Computed values

Compound	Space group	Method	Colour parameter L*	a*	CIE b*	C*
Mg$_8$InGa$_2$	No. 12	DFT-r2SCAN	91	-1	-2	2
MgRhPt3	Cmcm	DFT-r2SCAN	85	1	1	2
Sc$_2$AuZn	No. 59	DFT-r2SCAN	71	3	0.00	3
ScCu3Ga2	P63/mmc	DFT-r2SCAN	81	-1	1	2